HSE06 run on RaSn2O5 in #2 finished: theoretical E_gap = 3.64 eV
the study of adsorption in HSE06 (starting from r²SCAN's structures) run on ZnAlCrSe4 in #74, (110) slab, slab: large finished: energy of adsorption of NH3 from the Heyd–Scuseria–Ernzerhof (HSE06) functional = -1.19 eV
HSE06 run on Hg2GeSiP4 in I-4 finished: mean atomic volume = 21.7 Å³ per atom
r2SCAN run on YOsIr in #166, (10-14) slab finished: specific surface energy = 2.21 J m⁻²